DFT results

Task: estimate the rev-vdW-DF2 result for the dissociation of adsorbed Al(N(CH₃)₂)3 into adsorbed Al(N(CH₃)₂)2 and N(CH₃)₂ on Al/Co-terminated CoAl(110) (remark: the program warned about an electronic state; the barrier may be far too high, as the path may not begin at the reactant's lowest pose).
Answer: length of the breaking Al-N bond in the transition state 2.27 Å, imaginary frequency of the transition state (magnitude, rigid slab) 109 cm-1, net atomic Bader charges summed over the adsorbate in the transition state -0.04 e and ZPE correction to the forward barrier 0.01 eV